{"compound": "2H-MoS2 (P63/mmc) with Ta on 12.5% of the Mo sites (2.3×10²¹ cm⁻³)", "system": "bulk layered crystal, periodic array of neutral dopants, at the undoped r2SCAN+rVV10 lattice, no spin-orbit coupling", "method": "TASK on r2SCAN+rVV10 geometries", "remark": "not checked against measurements", "shift on doping of the lowest level into which the valence band edge splits [eV]": -0.827, "spectral weight of the lowest level into which the valence band edge splits [%]": 8, "shift on doping of the second-lowest level into which the valence band edge splits [eV]": 0.253, "spectral weight of the second-lowest level into which the valence band edge splits [%]": 89}
{"compound": "B-doped β-Ga2O3 (C2/m, 4.17% of Ga sites substituted, 1.6×10²¹ cm⁻³)", "system": "ordered neutral dopants, site CN = 4 (O neighbors), undoped-host lattice (r2SCAN), site sym. m, w/o SOC", "method": "r²SCAN", "remark": "not checked against measurements; another form is close in energy, and other methods may prefer it", "shift on doping of the lowest level into which the valence band edge splits [eV]": -0.007, "spectral weight of the lowest level into which the valence band edge splits [%]": 8, "shift on doping of the second-lowest level into which the valence band edge splits [eV]": 0.036, "spectral weight of the second-lowest level into which the valence band edge splits [%]": 64, "shift on doping of the third-lowest level into which the valence band edge splits [eV]": 0.149, "spectral weight of the third-lowest level into which the valence band edge splits [%]": 10}